Calculated properties

HSE06 (partly with r2SCAN force constants) + T-matrix and Boltzmann transport predicts that K_C in 4H-CSi (4H polytype, hexagonal (h) C site, charge +1, 2 unpaired electrons, no free-carrier scattering, 1e20 defects/cm³) (remark: the same calculation in r2SCAN missed its lab check on dopants that give free carriers; the defect's scattering is probably a little low; leaves out scattering by the defect's spin or reorientation; from a small supercell, whose images affect the defect strongly) has a lattice thermal conductivity perpendicular to the c axis at 300 K of 189 W m⁻¹ K⁻¹ and a κ_L ∥ c at 300 K of 164 W m⁻¹ K⁻¹.